Computed values

wurtzite beryllia, substitutional fluorine on the oxygen site, net charge +1 per defect, number density 1 x 10^20/cm^3, scattering by free charge carriers excluded by HSE06 (partly with r2SCAN force constants) + T-matrix and Boltzmann transport (remark: the same calculation in r2SCAN missed its lab check on dopants that give free carriers; the defect's scattering is probably a little low) -> defect contribution to the mean phonon scattering rate at 3 THz 0.22 ns⁻¹, defect contribution to the mean phonon scattering rate at 4 THz 0.78 ns⁻¹, defect contribution to the mean phonon scattering rate at 6 THz 15 ns⁻¹, defect contribution to the mean phonon scattering rate at 8 THz 39 ns⁻¹, defect contribution to the mean phonon scattering rate at 12 THz 59 ns⁻¹, defect contribution to the mean phonon scattering rate at 16 THz 45 ns⁻¹
H_i in low-density a-InGaZnO₄ (ρ = 5.53 g/cm³), realization no. 5 of the 168-atom cell, electron chemical potential at the CBM, atomic reference ½H₂ by HSE06 (relaxed in HSE06) (remark: a learned potential made the glass; not checked against measurements; includes a lasting rearrangement of the glass) -> lowest formation energy over all sites for a hydroxyl next to two trapped electrons at charge -1 -0.52 eV
platinum silicide (space group #62), H substituting for Pt in an off-center position by r2SCAN meta-GGA (remark: not checked against measurements; the crystal distorts easily, so it may depend on the cell; may depend on the cell's size) -> defect formation energy relative to the lowest-energy H site at the Pt-rich limit where a native defect becomes spontaneous 0.84 eV, defect formation energy relative to the lowest-energy H site at the Si-rich limit where a native defect becomes spontaneous 0.00 eV, formation energy above that of the most favorable H site, for chemical potentials at the middle of their allowed range 0.29 eV
ZB gallium(III) arsenide, substitutional barium on the gallium site by DD-RSH-CAM -> shortest Ba–As bond length, q = +1 2.96 Å, displacement of Ba from the lattice site in charge state +1 1.28 Å, shortest Ba–As bond length, q = 0 2.93 Å, displacement of Ba from the lattice site in charge state 0 1.18 Å, shortest Ba–As bond length, q = -1 2.88 Å, displacement of Ba from the lattice site in charge state -1 1.10 Å
amorphous In-Ga mixed oxide with a molar In-to-Ga ratio of 1:1, O atom (bonded to 3 In and 1 Ga; 2.68 Å from the defect) at interstitial H (charge +1; as a hydroxyl; nearest metals Ga at 2.3 Å, Ga at 2.3 Å, Ga at 2.5 Å, Ga at 2.9 Å and In at 3.2 Å) by r2SCAN meta-GGA (remark: such values missed their lab check; a learned potential made the glass) -> ¹⁷O C_Q -2.75 MHz, η (EFG) 0.81
Ru(0001), with a full layer of H in fcc hollows, F atom (in C2H2F3O2; bonded to C; one of 3 alike) of reacted CF3COOH (turned into C2H2F3O2 (with H from the slab, on Ru)), coverage 0.99 per nm² by RPBE ΔSCF on r2SCAN+rVV10 geometries (remark: not checked against measurements; other products may be lower) -> F 1s XPS chemical shift referenced to F bonded to C in the free CF₃COOH molecule after addition of the adsorbate-free surface's work function -1.83 eV
the gas-phase dissociative electron attachment e⁻ + SiHClI → SiHI + Cl⁻ by B2GP-PLYP-D3(BJ)//ωB97X-D3(BJ) (remark: not checked against measurements) -> thermochemical threshold at 0 K -0.18 eV
C on O's site in a stack of amorphous HfO2 between TaN(001) electrodes, 2.1 Å from the electrode's outer plane at interface 1, at a site bonded to 3 Hf + 1 Ta, 8.0×10¹³ per cm² by DFT (PBEsol) (remark: one site in one model; only its sign was checked against measurements) -> shift of the metal/oxide barrier for electrons (positive toward higher effective work function) -0.03 eV
nickel–selenium neutral-atom pair in isolation, lowest-lying electronic state obtained by scalar-relativistic r2SCAN -> ε_HOMO(R = 0.25 Å) -6.87 eV, ε_HOMO(R = 0.3 Å) -6.85 eV, ε_HOMO(R = 0.35 Å) -4.29 eV, ε_HOMO(R = 0.4 Å) -4.01 eV, ε_HOMO(R = 0.45 Å) -3.85 eV, ε_HOMO(R = 0.5 Å) -3.18 eV
AlB2-type vanadium diboride by optB88-vdW//rev-vdW-DF2 (remark: not checked against measurements) -> harmonic ΔG of formation at 200 °C -0.695 eV/atom, harmonic ΔG of formation at 300 °C -0.691 eV/atom, harmonic ΔG of formation at 400 °C -0.687 eV/atom
Ruddlesden-Popper form of Ba₃Ti₂O₇, (001) film at +2% biaxial strain, space group Fmm2, the ideal Ruddlesden-Popper cell's axes a ≤ b by DFT-LDA (remark: not checked against measurements) -> mean polar off-centring of titanium along the a axis 0.115 Å, site-averaged Ti polar displacement δb 0.115 Å, average polar displacement of Ti along c 0.000 Å
hydroxylated m-HfO₂(001) slab with 7.6 bridge-bonded OH per nm² of surface, O atom (in C5H7O2; bonded to C, and to Hf of the surface) of reacted acetylacetone (enol) (split into C5H7O2 (on Hf) and H (on O)), 0.95 nm⁻² coverage by HSE06 ΔSCF on r2SCAN+rVV10 geometries (remark: its lab check passed, but had no case like this; other products may be lower) -> O 1s core-level binding energy (CLBE, from the surface's pre-adsorption vacuum level, aligned to one measured peak) 536.36 eV, O 1s relative binding energy (substrate line set to zero) 1.04 eV
the gas-phase reaction SiPh(OMe)3 → SiHPh(OMe)2 + HCHO by ωB97M-V//PBE0-D3(BJ) (remark: not checked against measurements) -> reaction enthalpy change, ΔH_rxn (298 K) 207.0 kJ/mol, ΔG_rxn at 298 K and 1 bar 159 kJ/mol, ΔG_rxn at 500 K and 1 bar 125 kJ/mol, ΔG_rxn at 700 K and 1 bar 91 kJ/mol
gas-phase reaction Se(iPr)Cl → SeCl + iPr by r2SCAN-D4//PBE0-D3(BJ) -> DH_298 (bond dissociation enthalpy) 229.1 kJ/mol
gaseous Mo(OH)4, name: tetrahydroxomolybdenum by binary-encounter-Bethe (BEB) theory on Hartree-Fock orbitals with an ωB97M-V threshold (remark: not checked against measurements; Hartree-Fock's electronic state may differ from DFT's) -> total electron impact ionisation cross-section at 10 eV 0.125 Å², total electron impact ionisation cross-section at 12 eV 0.270 Å², total electron impact ionisation cross-section at 15 eV 0.805 Å², total electron impact ionisation cross-section at 20 eV 2.80 Å², total electron impact ionisation cross-section at 30 eV 6.27 Å², total electron impact ionisation cross-section at 50 eV 9.57 Å²
the gas-phase reaction Cu(dmp)2 → Cu(dmp) + dmp, dmp: 3-dimethylaminopropyl by a collision-limit estimate on r2SCAN-D4//PBE0-D3(BJ) (remark: not checked against measurements) -> log10 of an upper bound on the high-pressure rate constant in s⁻¹ at 200 °C -1.9, log10 of an upper bound on the high-pressure rate constant in s⁻¹ at 300 °C 2.2, log10 of an upper bound on the high-pressure rate constant in s⁻¹ at 400 °C 5.1
LaF₃ surface with (0001) orientation, ligand transfer F* + Sn(acac)2 → acac* + SnF(acac), which hands acac to a top La atom (originally bonded to 9 F), 1.33 nm² supercell by rev-vdW-DF2//r2SCAN+rVV10 (remark: not checked against measurements) -> adsorption energy before reaction (negative if bound) -1.20 eV, energy of reaction from the isolated reactants to the adsorbed products, without desorption -0.88 eV
gas-phase dissociation ZrCl4(NCMe) → ZrCl4 + MeCN, NCMe: acetonitrile by ωB97M-V//ωB97X-D3(BJ) (remark: not checked against measurements) -> dissociation energy at 0 K 0.72 eV
atomic Cl adsorbed on GaN(0001), with three Cl for every four top Ga atoms, adsorbate density 0.95 nm^-2 by RPBE-D3//r2SCAN+rVV10 (remark: not checked against measurements; the slab has an unscreened polarization field; at best metastable, as a reacted form is lower in r2SCAN+rVV10) -> adsorption energy (negative if bound) -0.86 eV, adsorption energy referenced to half a gas-phase Cl₂ molecule 0.44 eV
amorphous In-Ga-Zn oxide (In:Ga:Zn = 3:1:1), In atom (bonded to 5 O; 3.83 Å from the defect) at an O vacancy holding one H (charge +1; as H on metal; the missing O was bonded to 2 In, 1 Ga and 1 Zn; nearest metals Ga at 1.9 Å, In at 2.4 Å, In at 2.5 Å, Zn at 2.6 Å and In at 3.4 Å) by r2SCAN meta-GGA (remark: such values missed their lab check, which had only other elements; a learned potential made the glass) -> C_Q (e²qQ/h) of ¹¹⁵In -271 MHz, η (EFG) 0.60
β-Ga2O3 (C2/m) with Tl on 4.17% of the Ga sites (1.6×10²¹ cm⁻³), periodic array of neutral dopants, site beside 6 O, at the undoped r2SCAN lattice, site symmetry m, no spin-orbit coupling by HSE06 on r2SCAN geometries (remark: this method missed its lab check; other states lie between the host-like edges) -> computed doping-induced band gap change between the host-like band edges -0.163 eV
the gas-phase reaction SiH3Cl + H2O → SiH2Cl(OH) + H2 by ωB97M-V//PBE0-D3(BJ) (remark: not checked against measurements; the barrier from the reactants' complex may be much higher) -> enthalpy of activation at 298 K (one step, relative to separated reactants) 127.3 kJ/mol, Gibbs free energy of activation at 298 K and 1 bar (one step, relative to separated reactants) 168 kJ/mol, Gibbs free energy of activation at 500 K and 1 bar (one step, relative to separated reactants) 196 kJ/mol, Gibbs free energy of activation at 700 K and 1 bar (one step, relative to separated reactants) 224 kJ/mol
amorphous Ga-Zn mixed oxide with a molar Ga-to-Zn ratio of 5:1, Zn atom (bonded to 5 O; 2.54 Å from the defect) at interstitial H (charge +1; as a hydroxyl; nearest metals Ga at 2.5 Å, Ga at 2.5 Å, Zn at 2.5 Å, Zn at 2.5 Å and Ga at 2.6 Å) by HSE06 on r2SCAN geometries (remark: such values missed their lab check; a learned potential made the glass; includes a lasting rearrangement of the glass) -> ⁶⁷Zn quadrupolar coupling constant C_Q 18.9 MHz
gas-phase dissociation Cu(acac)(CO) → Cu(acac) + CO, acac: acetylacetonato by r2SCAN-D4//ωB97X-D3(BJ) (remark: not checked against measurements) -> dissociation energy at 0 K 2.07 eV